DFT results

At the PBE0-D3(BJ)//ωB97X-D3(BJ) level, the gas-phase dissociative ionization e⁻ + Al(vinyl)2 → Al(vinyl)⁺ + C2H3 + 2 e⁻ (remark: not checked against measurements) shows a thermochemical onset at 0 K of 10.01 eV.